{"compound": "clean (0001) surface of cobalt", "system": "surface Co atom (bonded to 9 Co, and to C of the adsorbate; 0.1 Å above the adsorbate-free surface's top heavy atom; one of 3 alike) beside reacted SiMe3(NHSiMe3) (split into C5H16NSi2 (on Co) and CH3 (on Co)), coverage 0.68 per nm²", "method": "r2SCAN+rVV10", "remark": "other products may be lower", "shortest bond length Co-Co [Å]": 2.43, "longest bond length Co-Co [Å]": 2.49, "bond length Co-C (to the adsorbate) [Å]": 2.16}